{"formula": "interfacial Si dangling bond with two Si and one Ge neighbours at SiO₂ on Si₀.₅Ge₀.₅(001) coherently strained to Si", "case": "0.8 Å into the Si0.5Ge0.5 from interface 2, total charge 0, reaction: Si-H + HF → Si-F + H2", "xc": "RPBE + transition-state theory with a kT/h prefactor", "remark": "one path at one site in one model; not checked against measurements", "log10 of the zero-point-corrected reverse rate per second (at 125 °C)": -6.5, "log10 of the zero-point-corrected reverse rate per second (at 400 °C)": 1.7}
{"formula": "an O vacancy near the interface of SiO2 on the polar faces of Al0.25Ga0.75N", "case": "5.9 Å into the amorphous SiO2 from interface 1, the metal face, (0001), of Al0.25Ga0.75N against SiO2, total charge 0, reaction: among the atoms of Si-Si + H2, a step that breaks H-H and forms Si-H and Si-H", "xc": "HSE06 + transition-state theory with a kT/h prefactor", "remark": "one path at one site in one model; a more direct path may be much lower; may include a change elsewhere in the stack; not checked against measurements", "log10 of the zero-point-corrected reverse rate per second (at 125 °C)": -43.5, "log10 of the zero-point-corrected reverse rate per second (at 400 °C)": -20.2}
{"formula": "Si dangling bond back-bonded to three Si atoms near the SiO₂/Si(001) interface (model 3)", "case": "0.8 Å into the Si from interface 2, total charge 0, reaction: Si• + NH3 → Si-NH2 + H", "xc": "HISS + transition-state theory with a kT/h prefactor", "remark": "one path at one site in one model; the bonds that change differ from those named; the released atom ends up bonded, not free; the products have a lower arrangement; not checked against measurements", "log10 of the zero-point-corrected reverse rate per second (at 125 °C)": 3.0, "log10 of the zero-point-corrected reverse rate per second (at 400 °C)": 7.3}
{"formula": "threefold-coordinated Si atom bonded to two Si and one O, close to the HfSiO₄/Si(001) interface", "case": "0.6 Å into the Si from interface 2, the lower (001) face of Si against HfSiO4, total charge 0, reaction: Si-H + HF → Si-F + H2", "xc": "HSE06 + transition-state theory with a kT/h prefactor", "remark": "one path at one site in one model; an end point may not be fully relaxed; more than one step, with one saddle converged; HSE06 and r2SCAN have different tops; not checked against measurements", "log10 of the zero-point-corrected reverse rate per second (at 125 °C)": -8.0, "log10 of the zero-point-corrected reverse rate per second (at 400 °C)": 0.7}